We ran r²SCAN on SnGeC6 (P3m1, #156) and found that its lowest optical phonon frequency at Γ (imaginary shown as negative) is 94.49 1/cm.
When IF3 (Cmc21, #36) (at 1 GPa) is calculated with rVV10, the lowest optical phonon frequency at Γ (imaginary shown as negative) is 33.40 1/cm.
We ran SevenNet-l3i5 (machine-learned potential) on PbMgBiH (P4/nmm, #129) and found that its lowest optical phonon frequency at Γ (imaginary shown as negative) is -594.6 1/cm.
We ran MACE-MPA-0 (machine-learned potential) on ReRhCoSi (F-43m, #216) (using the MnRhCoSi cell parameters) and found that its lowest optical phonon frequency at Γ (imaginary shown as negative) is 57.79 1/cm.
When chalcopyrite-type ZnSiP2 is calculated with vdW-DF, the lowest optical phonon frequency at Γ (imaginary shown as negative) is 111.7 1/cm.
When PbSn4S5 (R-3m, #166) is calculated with GGA-PBEsol, the lowest optical phonon frequency at Γ (imaginary shown as negative) is 36.55 1/cm.
We ran r²SCAN on zinc-blende HgTe (+2% strain applied along the [111] axis) and found that its lowest optical phonon frequency at Γ (imaginary shown as negative) is 96.71 1/cm.
When AuSnBi (F-43m, #216) is calculated with HSE, the lowest optical phonon frequency at Γ (imaginary shown as negative) is 77.25 1/cm.
We ran r²SCAN on MgCdZnSe3 (R3m, #160) (using the MgCdZnS3 cell parameters) and found that its lowest optical phonon frequency at Γ (imaginary shown as negative) is 10.77 1/cm.
When AuGa (P-6m2, #187) is calculated with r²SCAN, the lowest optical phonon frequency at Γ (imaginary shown as negative) is 104.9 1/cm.
We ran GGA-PBEsol on HfZrMoCo (P4mm, #99) (using the HfZrMoRh cell parameters) and found that its lowest optical phonon frequency at Γ (imaginary shown as negative) is 84.64 1/cm.
We ran LDA on CaMgSi (P4/nmm) and found that its lowest optical phonon frequency at Γ (imaginary shown as negative) is 141.8 1/cm.